Computed values

We ran HSE06 on an Ag-on-Al substitution in alpha-alumina (charge -1, spin 1/2, about C1 symmetry, nucleus: O with 3 Al at 1.81 to 1.95 Å and 1 Ag at 2.02 Å, 2.02 Å from the atom with the most spin) (remark: the sign means little, as η is near 1) and found that its ¹⁷O NQCC is 2.62 MHz and its nuclear quadrupole coupling asymmetry η is 0.91.
We ran HSE06 on interstitial H (charge 0; as H on metal; nearest metals Zn at 1.7 Å, Zn at 1.9 Å, Zn at 2.7 Å, In at 2.8 Å and Zn at 2.8 Å) in amorphous In-Ga-Zn oxide (In:Ga:Zn = 1:3:2) (remark: not checked against measurements; a learned potential made the glass) and found that its formation energy of this charge state above the mean of its two neighbours, positive if never stable, hydride only at -1 is 2.17 eV.
When an O atom (of a hydroxyl; neighbours Ga at 1.92 Å (which has 5 O), Ga at 1.92 Å (5 O); H at 0.973 Å; 0.97 Å from the defect) at an O vacancy holding two H (charge +2; as one H on metal and a hydroxyl; the missing O was bonded to 2 Ga and 1 Zn; nearest metals Ga at 1.8 Å, Ga at 1.9 Å, Zn at 2.6 Å, Ga at 2.9 Å and Ga at 3.7 Å) in amorphous oxide with a metal composition of In:Ga:Zn = 1:4:1 is calculated with LAK ΔSCF on r2SCAN geometries (remark: a learned potential made the glass; without the cell's charged background, about 0.2 eV higher per unit of positive charge), the O 1s BE shift vs. mean O BE of the defect-free film is 1.89 eV.
We ran rev-vdW-DF2 on Rh(EtCp)(cod) adsorbed on Rh(111) precovered with 5.7 NH per nm² (1.57 nm² cell, cod: 1,5-cyclooctadiene) (remark: this method missed its lab check on clean surfaces) and found that its Ead (negative = bound) is -1.00 eV.
When the etch step (*O)SiF3 + H(g) → *O• + SiHF3(g) (H• breaking the last Si-O back bond, from the Si side; once the site has reacted with 1 HF) on α-quartz SiO₂(0001) slab terminated with 9.7 fluorine atoms per nm² (cell area 1.44 nm²) is calculated with HSE06-D3(BJ)//r2SCAN+rVV10 with a CCSD(T) cluster correction (remark: this method missed its lab check on barriers; a lower path may exist; semilocal DFT tends to lower or remove radicals' barriers), the overall energy barrier (largest increase from any state to a subsequent one, including desorption) is 2.81 eV.
We ran r2SCAN on a Ga atom (with a share of the trapped electrons; neighbours O at 1.89, 1.98 and 2.00 Å; nearest metal Zn at 2.54 Å; 2.34 Å from the defect) at interstitial H (charge -1; as a hydroxyl; nearest metals Zn at 2.3 Å, Ga at 2.3 Å, Ga at 2.4 Å, Ga at 2.7 Å and Ga at 3.0 Å) in amorphous GaZnO_x (Ga/Zn = 5/1) (remark: a learned potential made the glass; metals trap two of the electrons; includes a lasting rearrangement of the glass) and found that its excess s-electron population in the atomic sphere over that of the same atom in the absence of the defect is 0.17.
When a Ga atom (bonded to 4 O; 2.97 Å from the defect) at an O vacancy holding one H (charge +1; as H on metal; the missing O was bonded to 3 In and 1 Zn; nearest metals In at 2.0 Å, Zn at 2.0 Å, In at 2.3 Å, In at 2.4 Å and Ga at 3.2 Å) in amorphous oxide with a metal composition of In:Ga:Zn = 2:1:1 is calculated with r2SCAN (remark: such values missed their lab check; a learned potential made the glass; the sign means little, as η is near 1), the NQCC C_Q for Ga-71 is -14.8 MHz and the asymmetry parameter of the nuclear quadrupole interaction is 0.95.
We ran r2SCAN on an O atom (bonded to 2 Ga and 2 Zn; 2.91 Å from the defect) at interstitial H (charge -1; as H on metal; nearest metals Ga at 1.6 Å, Zn at 1.9 Å, Ga at 3.0 Å, Ga at 3.3 Å and Ga at 3.6 Å) in amorphous GaZnO_x (Ga/Zn = 2/1) (remark: not checked against measurements; a learned potential made the glass; usually not the lowest form at this charge; includes a lasting rearrangement of the glass; without the cell's charged background, about 0.2 eV higher per unit of positive charge; with the core hole its sign may differ) and found that its initial-state O 1s core-level binding energy shift relative to the O average in the defect-free film is -0.06 eV and its initial-state oxygen 1s core-electron binding energy minus that of the same atom without the defect is 0.02 eV.
When Ti_i in amorphous LaAlO₃ (charge state q = 0, lowest-energy site per supercell, averaged over supercells) is calculated with r2SCAN (remark: not checked against measurements; a learned potential made the glass; charge or spin leaves the guest in some cells), the solution energy with bulk titanium as the reference state is 1.85 eV and the E_sol (ref. free Ti atom) is -2.79 eV.
When an F atom (in F5W; bonded to W; F-W 1.89 Å) of the adsorbed product of the step WF6 → WF5* + F* on uncovered (111) face of iridium (surface concentration Γ = 0.98 nm⁻²) is calculated with r2SCAN+rVV10 (remark: the product may have lower forms), the vertical distance above the highest heavy atom of the adsorbate-free surface is 4.2 Å.
We ran LAK on r2SCAN geometries on an O atom (bonded to 2 In and 1 Ga; 2.72 Å from the defect) at an O vacancy with one H 2.8 Å away (charge -1; as H on metal; the missing O was bonded to 2 In and 2 Ga; the metals nearest to the vacant site are In at 1.8 Å, Ga at 1.9 Å, In at 2.2 Å, Ga at 2.5 Å and Ga at 3.6 Å) in amorphous InGaO_x (In/Ga = 2/1) (remark: such values missed their lab check; a learned potential made the glass; metals trap two of the electrons, and in HSE06 such forms are almost never as stable as charge +1; includes a lasting rearrangement of the glass) and found that its ¹⁷O quadrupole coupling constant (C_Q) is 3.40 MHz.
When a Zn atom (bonded to 3 O and 1 H; to 4 O without the defect; 1.71 Å from the defect) at interstitial H (charge -1; as H on metal; nearest metals Zn at 1.7 Å, Zn at 1.7 Å, Zn at 2.1 Å, In at 3.4 Å and Zn at 3.5 Å) in amorphous In-Zn oxide (In:Zn = 1:1) is calculated with LAK on r2SCAN geometries (remark: such values missed their lab check; a learned potential made the glass; usually not the lowest form at this charge; includes a lasting rearrangement of the glass), the ⁶⁷Zn quadrupole coupling constant (C_Q) is -24.7 MHz.
We ran r2SCAN on interstitial O near the interfaces of ZrO₂ over SiO₂ on Si(001) (2.4 Å into the amorphous SiO2 from interface 3, the second interface of SiO2 with ZrO2, bonded to 2 Si at charge 0, bonded to 2 Si at charge -2, Fermi level at the VBM of Si, against O2 molecules) (remark: one site in one model; the defect moves or rebonds away from this site; not checked against measurements) and found that its defect formation energy in charge state 0 is 0.86 eV.
When the band of the symmetric Si-Cl stretch of Cl bonded to Si (the 2nd highest in wavenumber of 3 such; one mode per cell) at the reacting site before the step O-Si(SiCl3)Cl2* + H2O → O-Si(SiCl3)Cl(OH)* + HCl (earlier: Si2Cl6 binds at O-H and loses Cl as HCl; SiCl3 = trichlorosilyl) on amorphous InGaZnO₄ with a surface OH density of 6.9 nm⁻² (1.2 nm² surface cell) is calculated with PBEsol (remark: such values missed their lab check in r2SCAN+rVV10; one small patch, and a learned potential made the glass), the harmonic normal-mode frequency is 439 cm-1.
When a shorted capacitor of polar (Pca21) Hf0.5Zr0.5O2 (001) between W(110) electrodes (8 cation planes thick, ordered alloy, bcc W strained to fit the film, abrupt single-domain model, polarization counted from cubic fluorite, with 1/2 O added for each outermost cation at its top interface, polarized away from the top interface) is calculated with TASK on r2SCAN+rVV10 geometries (remark: not checked against measurements), the through-thickness electric field in the film (positive along P, negative against it) is 2.2 MV/cm.
We ran HISS on interstitial H near the interface of amorphous Al2O3 on SnO(001) (5.3 Å into the SnO from interface 2, bonded to 1 O at charge +1, bonded to 2 Sn at charge -1) (remark: one site in one model; one charge is only metastable; the same calculation in HSE06 missed its lab check) and found that its defect transition level (+1/0) above EV of SnO is 0.95 eV and its defect transition level (+1/-1) above EV of SnO is 0.56 eV.
We ran r2SCAN on O on C's site next to Sc on Si's site in 4H-SiC (space group P63mc) (on the hexagonal site of C and the quasi-cubic site of Si, net spin 1 μB at charge 0 and 0 μB at charge -1) (remark: such values missed their lab check) and found that its Franck–Condon relaxation energy in charge state 0 after a vertical transition from charge state -1 is 0.61 eV, its Huang-Rhys parameter for charge state 0, from the relaxed geometry of charge state -1 is 15, its effective harmonic phonon energy of the q = 0 potential energy curve in the 0/-1 configuration coordinate diagram is 37 meV, its Franck–Condon relaxation energy in charge state -1 after a vertical transition from charge state 0 is 0.48 eV, its Huang-Rhys parameter for charge state -1, from the relaxed geometry of charge state 0 is 9.6 and its effective harmonic phonon energy of the q = -1 potential energy curve in the 0/-1 configuration coordinate diagram is 44 meV.
We ran B2GP-PLYP-D3(BJ)//ωB97X-D3(BJ) on the gas-phase ion-pair formation e⁻ + Sc(tBu)Cl₂ → ScCl₂⁻ + tBu⁺ + e⁻ (remark: not checked against measurements) and found that its thermochemical threshold at 0 K is 7.88 eV.
When a W-on-Si substitution in zincblende SiGe (ordered alloy, lowest-energy configuration for each charge state) is calculated with DD-r2SCAN (remark: the same atoms are lower as another defect; the spin is unsure; not checked against measurements), the Ω_rel for q = -1 with EF at the valence-band maximum is 6.6 Å³, the Ω_rel for q = -1 with EF at the conduction-band minimum is 9.2 Å³, the lowest (most negative or least positive) strain derivative of the formation energy among defect orientations, (001) biaxial tension, charge state -1, Fermi level at the valence band maximum is -59 meV/%, the maximum dE_f/dε over defect orientations for biaxial tensile strain in the (001) plane, q = -1, EF at the VBM is -20 meV/%, the lowest slope of formation energy vs. tensile strain among defect orientations, uniaxial stress along [110], charge -1, Fermi level at the valence band maximum is -28 meV/% and the upper limit over orientations of the formation energy vs. tensile strain slope, uniaxial stress along [110], charge -1, Fermi energy at the valence band edge is -10 meV/%.
When Bi/Sc co-doped SrTiO₃ perovskite (4 Bi replacing Sr and 4 Sc replacing Ti per 8 f.u.) (1 SQS, stress = 0, SG Cc, pseudocubic a ≤ b ≤ c) is calculated with LDA (remark: not checked against measurements), the a-axis length is 3.926 Å, the unit cell parameter b is 3.949 Å, the c-axis lattice constant is 3.949 Å, the formula-unit volume is 61.22 Å³, the average cation–anion–cation bond angle between linked octahedra is 156.7 ° and the maximum deviation of the cell angles from 90° is 0.2 °.
When tetragonal SnO₂ (P42/mnm) doped with 5.7×10²⁰ cm⁻³ Br (1.04% of the O sites) (non-SOC calculation, ordered array of charge-neutral dopants, local symmetry C2v, undoped lattice constants from r2SCAN) is calculated with LAK on r2SCAN geometries (remark: the same calculation in HSE06 missed its lab check; another form is close in energy, and other methods may prefer it), the calculated ΔEg (undoped host, same electron density, jellium background) is -0.001 eV, the absorption-edge blueshift for the pristine host with as many added electrons and a uniform compensating background is 0.991 eV, the Drude effective mass of the pure host with as many conduction electrons on a homogeneous positive background is 0.350 mₑ and the unscreened plasma energy ħω_p of the undoped host at the same electron density in jellium is 1.50 eV.
When an ordered monolayer of the thiol C4H10S (R-SH → RS* + ½ H2, R = butyl) on bare (100)-oriented TiC surface is calculated with optB88-vdW on rev-vdW-DF2 geometries (remark: not checked against measurements; a small difference, which magnifies errors), the differential reaction energy per molecule from 3.57 to 4.29 molecules/nm² (negative = favorable) is 0.1 eV and the differential reaction energy per molecule from 4.29 to 5.36 molecules/nm² (negative = favorable) is -1.1 eV.
When an interstitial Fe in organosilicate glass (SiCOH) with CH₂ making up a quarter of the inter-silicon bridges (q = +2, midgap Fermi level, mean over the most stable site in each supercell) is calculated with PBEsol on r2SCAN geometries (remark: not checked against measurements; the glass is a bond-switching model), the solution energy with bulk iron as the reference state is 5.47 eV and the E_sol (ref. free Fe atom) is -0.19 eV.
We ran LDA on cubic zinc-blende Zn₀.₆₇Mg₀.₃₃O with Zr substituted on 4.17% of the cation sites and 4.17% of the cation sites left vacant for charge compensation (relaxed lattice parameters and positions (zero stress), one Zn₂₈Mg₁₆Zr₂O₄₈ SQS, no configurational averaging) (remark: not checked against measurements) and found that its total energy relative to the wurtzite structure is 32.5 meV per formula unit.